DFT results

DFT-PBE run on N3 V2 Zr1 (I4/mmm, no. 139) finished: enthalpy of formation = -1.13 eV/atom
DFT-PBE run on HfNbC2 (P-6m2) finished: enthalpy of formation = -0.18 eV/atom
DFT-PBE run on Cr4 Hf2 Si5 (Ibam, no. 72) finished: enthalpy of formation = -0.54 eV/atom
RPBE run on Ga1 S6 Ti2 Tl1 (Pmm2, no. 25) (remark: doubtful: it includes the strain energy of another functional's geometry) finished: enthalpy of formation = -0.73 eV/atom
DFT-PBEsol run on F4 Mg1 Na2 (I4/mmm, no. 139) finished: enthalpy of formation = -3.06 eV/atom
DFT (r2SCAN) run on In1 N2 Y1 (P-3m1, no. 164) finished: enthalpy of formation = -0.98 eV/atom
DFT-PBEsol run on Al1 Au1 Se1 Te1 (R3m, no. 160) finished: enthalpy of formation = -0.25 eV/atom
DFT (LDA) run on B1 MgO (remark: doubtful: it includes the strain energy of another functional's geometry) finished: enthalpy of formation = -2.86 eV/atom [observed: formation enthalpy = -143.84 kcal/mol (periclase)]
DFT-PBEsol run on Al1 Ga6 Sb7 (Imm2, no. 44) finished: enthalpy of formation = -0.12 eV/atom
DFT-PBEsol run on Mo1 S6 Ta1 V2 (R3, no. 146) (remark: not the ground state; doubtful: it includes the strain energy of another functional's geometry) finished: enthalpy of formation = -0.92 eV/atom
PBE+U run on Fe1 Ga1 Mg1 O4 (Ccc2, no. 37) finished: enthalpy of formation = -2.15 eV/atom
RPBE run on Hf1 N4 Nb2 Ta1 (P2/m, no. 10) (remark: doubtful: it includes the strain energy of another functional's geometry) finished: enthalpy of formation = -0.95 eV/atom